r2SCAN+rVV10 run on amorphous SiO2 of ordinary density, built by bond switching, reaction Si-O + HF → Si-F + H-O of one molecule with one Si-O bond, at one 1.62 Å bond picked as typical, with the attacked Si bonded to 4 O, and the leaving O to 2 Si at an angle of 157° to the bond (remark: the glass is a bond-switching model) finished: zero-point correction ΔE_ZPE for the intact molecule adjacent to the bond before reaction (vs. isolated molecule and pristine glass) = 0.07 eV, ΔZPE‡ relative to the separated gas molecule and glass host = 0.01 eV, ΔZPE of reaction (vs. free molecule + bare glass) = 0.11 eV
r²SCAN run on amorphous InGaZnO4, O atom (bonded to 1 In and 1 Ga; 3.37 Å from the defect) at interstitial H (charge -1; as H on metal; nearest metals Zn at 1.7 Å, Zn at 1.7 Å, Ga at 2.8 Å, Zn at 3.4 Å and Ga at 3.5 Å) (remark: such values missed their lab check; a learned potential made the glass; usually not the lowest form at this charge; includes a lasting rearrangement of the glass) finished: ¹⁷O C_Q = -5.67 MHz, EFG asymmetry parameter η = 0.53